Calculated properties

At the MACE-MPA-0 (machine-learned potential) level, the (010) surface of RbKPt2O4 (space group Amm2) (9.5 Å film) shows a specific surface energy of 0.18 J m-2. At the DFT-PBEsol level, trigonal SnPd6La2(10-11) surface (space group P-3m1) (11.6 Å thick film) shows a specific surface energy of 1.23 J m-2.